According to PBEsol, wurtzite GaP (space group P63mc) (+1.6% uniaxial strain along [11-20]) has a directional harmonic mean hole mass ⟨1/m_h*⟩⁻¹ of 0.254 mₑ, a strain energy of 2.054 meV per atom and a stress along the uniaxial loading direction (positive for tension) of 2.169 GPa. As measured, unstrained GaP (F-43m) has a hole mass of 0.5 m_e (298 K).